With r2SCAN+rVV10, we obtain for GaAu$_{2}$Ba$_{6}$ in #69 a volume scaling exponent of the magnetic moment of 5.22 and a bulk modulus −V(∂P/∂V) of 18.7 GPa.
With r2SCAN+rVV10, we obtain for Be$_{2}$LiRbCl$_{6}$ in #148 a density-of-states mass of conduction electrons of 0.47 m₀, an effective density of states for electrons at T = 300 K of 8e+18 per cm³, a CB1–CB2 separation of 0.25 eV, an effective mass (holes) of 11 m₀, an effective hole mass for density of states calculations of 21 m₀ and a hole effective density of states (Nv) at 300 K of 2.4e+21 per cm³.
With r2SCAN+rVV10, we obtain for alpha-dipotassium tetrabromozincate a heat of formation of -1.60 eV/atom.
Calculations on Ga$_{2}$Cu$_{3}$Ti$_{3}$ in #47 with r²SCAN yield an ε$_{2}$^inter(0.5 eV) of 50, an ε$_{2}$^inter(0.75 eV) of 42, an ε$_{2}$^inter(1 eV) of 31, an ε$_{2}$^inter(1.25 eV) of 26, an ε$_{2}$^inter(1.5 eV) of 23 and an ε$_{2}$^inter(2 eV) of 17.
With r2SCAN+rVV10, we obtain for HgAgI$_{3}$ in #12 a silver electric field gradient (V$_{zz}$) of 4.09 ×10²¹ V/m² and an asymmetry parameter η of the Ag EFG tensor of 0.22.
With r2SCAN+rVV10, we obtain for C6H8BaO10S2 in P-1 an average QTAIM charge of Ba of 1.74 e, an average QTAIM charge of H of 0.50 e, an average QTAIM charge of C of 0.15 e, an average QTAIM charge of O of -1.34 e and an average QTAIM charge of S of 3.39 e.
With r²SCAN, we obtain for Mg2Rh5InSi2 in P4/mbm a 3p orbital population per Si atom (occupied states) of 2.8 and a silicon 3p band centre (filled states only, Fermi level at zero) of -4.63 eV.
Calculations on La2YSe4 in Cmcm with r2SCAN+rVV10 yield a volume of 28.9 Å³/atom.
With r2SCAN+rVV10, we obtain for Tl3UGe2Te6 in C2/m a heat of formation of -0.40 eV/atom.
With r2SCAN shifted to the HSE06 gap, we obtain for ScRbSiO$_{4}$ in #11 a threshold energy for direct absorption of 1 per micrometer of 6.22 eV, a calculated absorption edge offset above E$_{g}$ of 0.07 eV, a threshold energy for direct absorption of 10 per micrometer of 6.79 eV, a linear absorption coefficient (direct transitions, 589 nm) of 0.00 per μm and an ideal solar cell efficiency for a 0.5 μm thick absorber with direct absorption only of 0.0 %.
With r2SCAN+U+rVV10, we obtain for VPu$_{2}$Cl$_{8}$ in #12 a convex hull distance ΔE$_{hull}$ of 44 meV per atom, a crystallographic density D$_{x}$ of 4.94 g cm⁻³ and a formation enthalpy with spin-orbit coupling of -2.150 eV/atom.
Calculations on Ni$_{2}$LaBaSb$_{2}$ in #164 with r2SCAN+rVV10 yield a position of the reflectivity dip of 440 nm and a reflectance at the dip of 27 %.
Calculations on TcCs$_{2}$BrCl$_{5}$ in #107 with r2SCAN+rVV10 shifted to the HSE06 gap yield a n(0) of 1.90, an optical dielectric constant of 3.59, a 589 nm refractive index of 1.96, a zero-frequency electronic birefringence Δn(0) of 0.044, a birefringence at a wavelength of 589 nm of 0.061 and an Abbe's number of 16.
With r²SCAN, we obtain for ScHgKF$_{6}$ in #163 an electron effective mass m* of 0.97 m₀.
Calculations on Ru$_{19}$Sm$_{5}$P$_{12}$ in #189 with r²SCAN yield a 5d orbital population per Sm atom (occupied states) of 2.2, a samarium 5d band centre (filled states only, Fermi level at zero) of -2.81 eV, a 4d orbital population per Ru atom (occupied states) of 7.4, a ruthenium 4d band centre (filled states only, Fermi level at zero) of -2.59 eV, a 3p orbital population per P atom (occupied states) of 3.3 and a phosphorus 3p band centre (filled states only, Fermi level at zero) of -5.02 eV.
With r²SCAN, we obtain for RbTlB$_{2}$H$_{8}$ in #166 a minimum B–H interatomic distance of 1.23 Å, a minimum Tl–H interatomic distance of 2.88 Å and a minimum Rb–H interatomic distance of 2.89 Å.